| crystal | space group | functional | resistivity at 300 K of a square wire 8 nm wide in r2SCAN [μΩ cm] |
|---|---|---|---|
| Zr$_5$Si$_3$O | P6$_3$/mcm | r2SCAN meta-GGA | 39.3 |
| ZrSiSe | P4/nmm | r2SCAN meta-GGA | 95.9 |
| LiPdAl$_2$ | Fm$\bar{3}$m | r2SCAN meta-GGA | 15.2 |
| ScNi$_2$Al | Fm$\bar{3}$m | r2SCAN meta-GGA | 18.1 |
| LiNiGa2 | Fm-3m | r2SCAN meta-GGA | 16.4 |
| Nb$_3$Ru | P4/mmm | r2SCAN meta-GGA | 18.9 |
| Pt$_2$InSb | Pmma | r2SCAN meta-GGA | 20.9 |
| WP | P$\bar{6}$m2 | r2SCAN meta-GGA | 14.8 |